{"formula": "Al2NiRu", "sg": "P4/mmm, tetragonal", "case": "biaxially strained by -1% in the (001) plane", "xc": "PET-OMat-S (machine-learned potential)", "lowest optical phonon at the zone centre (negative if imaginary) [cm⁻¹]": 165.9}
{"formula": "GaIn3O6", "sg": "R3, rhombohedral", "xc": "GGA-PBEsol", "lowest optical phonon at the zone centre (negative if imaginary) [cm⁻¹]": 126.4, "mean electronic relative permittivity": 4.964, "long-wavelength refractive index (mean over directions)": 2.228}